Computed values

LDA predicts that tetragonal (P42/nmc) HfO2 with Al on 12.5% of the cation sites and W on 6.25% of the cation sites (stress-free, one quasi-random Hf26Al4W2O64 cell) (remark: the same calculation in r2SCAN+rVV10 missed its lab check; the tetragonal cell is distorted, and is tetragonal only on average) has a mean static dielectric constant at fixed strain of 29.9, a minimum principal static dielectric constant (clamped, constant strain) of 19.5, an intermediate principal value of the clamped static dielectric tensor of 29.0 and an ε_max^S (static, largest principal value) of 41.1.

LDA predicts that anatase TiO2 with 1 Lu for Ti and 1 interstitial H in 16 formula units (lowest arrangement found, stress-free, space group Pm, the ideal anatase cell's axes a ≤ b, single domain at 0 K and fixed strain) (remark: the same calculation in r2SCAN+rVV10 missed its lab check) has an orientationally averaged static dielectric constant of 48.1, a static dielectric constant along a of 69.6, an ε_b(0) of 49.3 and a total (ionic + electronic) dielectric constant in the c direction of 25.2.

LDA gives polar orthorhombic (Pca21) HfO2 with La on 12.5% of the cation sites, Si on 6.25% of the cation sites and compensating vacancies on 3.12% of the O sites (stress-free, one quasi-random Hf26La4Si2O62 cell) a mean static dielectric constant at fixed strain of 24.4, a static relative permittivity ε_r along the long axis a at constant strain of 22.2, a low-frequency dielectric constant along [010], clamped cell of 26.3 and an ε_33^S (static, polar axis c) of 24.7.

PBEsol gives polar orthorhombic (Pca21) HfO2 with Si on 6.25% of the cation sites and Ti on 6.25% of the cation sites (stress-free, one quasi-random Hf28Si2Ti2O64 cell) (remark: the polar phase is strongly distorted) a mean static dielectric constant at fixed strain of 27.1, a static relative permittivity ε_r along the long axis a at constant strain of 20.3, a low-frequency dielectric constant along [010], clamped cell of 30.2 and an ε_33^S (static, polar axis c) of 30.8.

r²SCAN+rVV10 predicts that Sc,W-codoped polar orthorhombic ZrO2 (Pca2₁) with 12.5% Sc and 6.25% W on the cation sites (zero stress, one Zr26Sc4W2O64 special quasirandom structure (SQS)) has a mean static dielectric constant at fixed strain of 26.1, a static relative permittivity ε_r along the long axis a at constant strain of 21.5, a low-frequency dielectric constant along [010], clamped cell of 28.3 and an ε_33^S (static, polar axis c) of 28.5.

r²SCAN+rVV10 with PBEsol's Born charges and ε∞ predicts that anatase TiO2 with 2 Nd for Ti and 1 O vacancy in 16 formula units (lowest arrangement found, stress-free, space group P1, the ideal anatase cell's axes a ≤ b, single domain at 0 K and fixed strain) (remark: this method missed its lab check; the anatase cell is partly reconstructed; functionals give different space groups; the cell is polar, so this may be a frozen ferroelectric's response) has an orientationally averaged static dielectric constant of 42.2, a static dielectric constant along a of 62.1 and an ε_b(0) of 40.2.

PBEsol gives (Dy, Ta) co-doped rutile TiO2 with 1 Dy and 1 Ta on Ti sites in 16 formula units (lowest-energy config. found, zero-stress cell, s.g. Cm, ideal-rutile axes a ≤ b, monodomain, const. strain, 0 K) (remark: the same calculation in r2SCAN+rVV10 missed its lab check; the rutile cell can't hold a distortion that may lower it; functionals disagree on how polar it is; undoped rutile TiO2 comes out much too soft) an orientationally averaged static dielectric constant of 259, a static dielectric constant along a of 282, an ε_b(0) of 282 and a total (ionic + electronic) dielectric constant in the c direction of 214.

PBEsol predicts that perovskite CaTiO3 with 1 Na for Ca and 1 Ta for Ti in 8 formula units (one quasi-random cell, stress-free, space group P1, pseudocubic axes a ≤ b ≤ c, single domain at 0 K and fixed strain) (remark: the same calculation in r2SCAN+rVV10 missed its lab check; the perovskite cell's tilts and polarity may come from its cation order; a very soft mode makes the permittivity uncertain along one axis; the cell is polar, so this may be a frozen ferroelectric's response; r2SCAN+rVV10 overestimates undoped CaTiO3's permittivity) has an orientationally averaged static dielectric constant of 239, a static dielectric constant along a of 180, an ε_b(0) of 458 and a total (ionic + electronic) dielectric constant in the c direction of 78.0.

r²SCAN+rVV10 with PBEsol's Born charges and ε∞ gives LaLuO3 perovskite (0% biaxially strained (110) film, P-1 structure, pseudo-cubic axes a ≤ b, single-domain fixed-strain response at 0 K) (remark: not checked against measurements) an orientationally averaged static dielectric constant of 29.8, a static ε_r perpendicular to the film surface of 31.0, a static dielectric constant along a of 27.9, an ε_b(0) of 33.7 and a total (ionic + electronic) dielectric constant in the c direction of 27.9.

r2SCAN gives Ge,Ce-codoped polar orthorhombic Hf0.5Zr0.5O2 (Pca2₁) with 6.25% Ge and 6.25% Ce on the cation sites (zero stress, one Hf14Zr14Ge2Ce2O64 special quasirandom structure (SQS)) a mean static dielectric constant at fixed strain of 27.1, a static relative permittivity ε_r along the long axis a at constant strain of 21.2, a low-frequency dielectric constant along [010], clamped cell of 29.8 and an ε_33^S (static, polar axis c) of 30.3.

LDA predicts that Y-Mo co-doped m-ZrO2 (P21/c), 6.25 cat% Y and 3.12 cat% Mo (zero stress, one Zr29Y2MoO64 special quasirandom structure (SQS)) has a mean static dielectric constant at fixed strain of 20.2, a minimum principal static dielectric constant (clamped, constant strain) of 16.2, an intermediate principal value of the clamped static dielectric tensor of 21.1 and an ε_max^S (static, largest principal value) of 23.2.

r2SCAN predicts that P42/nmc HfO2 with S replacing 6.25% of the anions (Hf32O60S4 periodic cell, no epitaxial constraint, relaxed lattice) (remark: the same calculation in r2SCAN+rVV10 missed its lab check; the tetragonal cell is distorted, and is tetragonal only on average; linear only in small fields) has a mean static dielectric constant at fixed strain of 30.0, a minimum principal static dielectric constant (clamped, constant strain) of 20.2, an intermediate principal value of the clamped static dielectric tensor of 33.9 and an ε_max^S (static, largest principal value) of 35.9.

LDA predicts that Sc,W-codoped polar orthorhombic Hf0.5Zr0.5O2 (Pca2₁) with 12.5% Sc and 6.25% W on the cation sites (zero stress, one Hf13Zr13Sc4W2O64 special quasirandom structure (SQS)) has a mean static dielectric constant at fixed strain of 24.0, a static relative permittivity ε_r along the long axis a at constant strain of 20.8, a low-frequency dielectric constant along [010], clamped cell of 26.5 and an ε_33^S (static, polar axis c) of 24.8.

LDA predicts that Hf0.5Zr0.5O2:(Gd,F) in the polar Pca2₁ phase, 12.5% cation-site Gd and 6.25% anion-site F (zero stress, one Hf14Zr14Gd4O60F4 special quasirandom structure (SQS)) has a mean static dielectric constant at fixed strain of 22.0, a static relative permittivity ε_r along the long axis a at constant strain of 19.6, a low-frequency dielectric constant along [010], clamped cell of 23.0 and an ε_33^S (static, polar axis c) of 23.4.

r2SCAN gives tetragonal P42/nmc HfO2 with V substituting 12.5% of the cation sites and N substituting 6.25% of the anion sites (zero stress, one Hf28V4O60N4 special quasirandom structure (SQS)) (remark: the same calculation in r2SCAN+rVV10 missed its lab check; the tetragonal cell is distorted, and is tetragonal only on average) a mean static dielectric constant at fixed strain of 35.6, a minimum principal static dielectric constant (clamped, constant strain) of 19.5, an intermediate principal value of the clamped static dielectric tensor of 40.7 and an ε_max^S (static, largest principal value) of 46.6.

r²SCAN+rVV10 with PBEsol's Born charges and ε∞ predicts that perovskite BaTiO3 with 6 La for Ba and 6 Al for Ti in 8 formula units (one quasi-random cell, stress-free, space group Ama2, pseudocubic axes a ≤ b ≤ c, single domain at 0 K and fixed strain) (remark: this method missed its lab check) has an orientationally averaged static dielectric constant of 34.3, a static dielectric constant along a of 38.9, an ε_b(0) of 31.9 and a total (ionic + electronic) dielectric constant in the c direction of 31.9.

LDA predicts that a coherent periodic TiO2/HfO2 multilayer in the anatase structure with (001)-oriented layers (5 and 1 cation planes in turn, stress-free, space group C2221, the ideal anatase cell's axes a ≤ b, single domain at 0 K and fixed strain) (remark: the same calculation in r2SCAN+rVV10 missed its lab check; functionals disagree on whether it's polar) has an orientationally averaged static dielectric constant of 64.2, a total (electronic + ionic) out-of-plane dielectric constant of 21.6, a static dielectric constant along a of 85.5, an ε_b(0) of 85.5 and a total (ionic + electronic) dielectric constant in the c direction of 21.6.

LDA predicts that a perovskite cell of 8 BaTiO3 units with co-substitution of 4 Ba by La and 4 Ti by Al (one SQS, relaxed to zero stress, SG Cc, axes pseudocubic with a ≤ b ≤ c, single-domain state at 0 K, constant-strain) (remark: the same calculation in r2SCAN+rVV10 missed its lab check) has an orientationally averaged static dielectric constant of 62.1, a static dielectric constant along a of 52.2, an ε_b(0) of 52.2 and a total (ionic + electronic) dielectric constant in the c direction of 81.9.

PBEsol predicts that Ce-substituted perovskite BaZrO3 (1 Ce on Zr sites per 8 formula units) (sp. gr. R-3, zero-stress lattice held fixed, one domain at 0 K, pseudocubic a, b, c from shortest to longest) (remark: the same calculation in r2SCAN+rVV10 missed its lab check) has an orientationally averaged static dielectric constant of 57.2, a static dielectric constant along a of 57.2, an ε_b(0) of 57.2 and a total (ionic + electronic) dielectric constant in the c direction of 57.2.

r²SCAN+rVV10 with PBEsol's Born charges and ε∞ predicts that rock-salt MgO with 2 B for Mg and 2 N for O in 16 formula units (lowest arrangement found, stress-free, space group Cc, pseudocubic axes a ≤ b ≤ c, single domain at 0 K and fixed strain) (remark: this method missed its lab check; the rock-salt cell is probably only metastable; r2SCAN+rVV10 misses the rise in permittivity seen in real (Be,Mg)O films) has an orientationally averaged static dielectric constant of 9.80, a static dielectric constant along a of 9.05, an ε_b(0) of 9.91 and a total (ionic + electronic) dielectric constant in the c direction of 10.4.

LDA predicts that Pca21-phase Hf0.5Zr0.5O2 with magnesium on 3.12% of its cation sites, 1.56% of its O sites vacant to compensate and a further 1.56% vacant without compensation (zero stress, one Zr16Hf15MgO62 special quasirandom structure (SQS)) (remark: not checked against measurements) has a mean static dielectric constant at fixed strain of 23.5, an average ion-clamped dielectric constant ε_∞ of 5.47, a static relative permittivity ε_r along the long axis a at constant strain of 20.5, a low-frequency dielectric constant along [010], clamped cell of 25.4 and an ε_33^S (static, polar axis c) of 24.7.

r²SCAN+rVV10 gives Ba,Nb-codoped polar orthorhombic ZrO2 (Pca2₁) with 6.25% Ba and 12.5% Nb on the cation sites (zero stress, one Zr26Nb4Ba2O64 special quasirandom structure (SQS)) a mean static dielectric constant at fixed strain of 28.8, a static relative permittivity ε_r along the long axis a at constant strain of 25.0, a low-frequency dielectric constant along [010], clamped cell of 31.4 and an ε_33^S (static, polar axis c) of 29.9.

LDA predicts that monoclinic (P21/c) HfO2 with S on 1.56% of the anion sites (stress-free, Hf32O63S cell) has a mean static dielectric constant at fixed strain of 18.1, a minimum principal static dielectric constant (clamped, constant strain) of 14.8, an intermediate principal value of the clamped static dielectric tensor of 18.7 and an ε_max^S (static, largest principal value) of 20.9.

r²SCAN+rVV10 with PBEsol's Born charges and ε∞ predicts that a perovskite cell of 8 CaTiO3 units with co-substitution of 1 Ca by Na and 1 Ti by Nb (single-domain crystal at 0 K modeled by one zero-stress SQS, strain held fixed, space group P1, pseudocubic lattice constants a ≤ b ≤ c) (remark: this method missed its lab check; the perovskite cell's tilts and polarity may come from its cation order; the cell is polar, so this may be a frozen ferroelectric's response; its force constants are noisier than usual; r2SCAN+rVV10 overestimates undoped CaTiO3's permittivity) has an orientationally averaged static dielectric constant of 200, a static dielectric constant along a of 168, an ε_b(0) of 344 and a total (ionic + electronic) dielectric constant in the c direction of 87.2.